First-principles data

Q: What does PBE give for the (110) 3C-SiC surface [#216] (H-terminated 6.2 Å slab)?
A: The theoretical band gap is 2.45 eV.
Measurements on bulk SiC (3C, F-43m) find a band gap of 2.36 eV (298 K).

Task: estimate the HSEsol result for Al4In2PAs5 [Pm].
Answer: theoretical band gap 1.89 eV

Task: estimate the PBEsol result for the (100) surface of Sc2In2AlN5 [C2/m] (9.1 Å film).
Answer: theoretical band gap 0.00 eV

Q: What does HSE06@PBE give for ZrPtS4 [#10]?
A: The theoretical band gap is 1.22 eV.

Q: What does PBE give for the (11-20) surface of NaNbO3 [R3c] (11.0 Å film)?
A: The theoretical band gap is 2.53 eV.
Experimentally, bulk NaNbO3 (perovskite, Pbcm) has a band gap of 3.3 eV.

Q: What does PBEsol give for the (10-10) MoGe surface [#191] (15.6 Å thick film)?
A: The theoretical band gap is 0.00 eV.

Task: estimate the optB86b-vdW result for brucite (MgH2O2).
Answer: theoretical band gap 4.49 eV

Q: What does HSE06@PBE give for a 2D sheet of InGaSe2 [#164] (N = 3 layers)?
A: The theoretical band gap is 1.49 eV.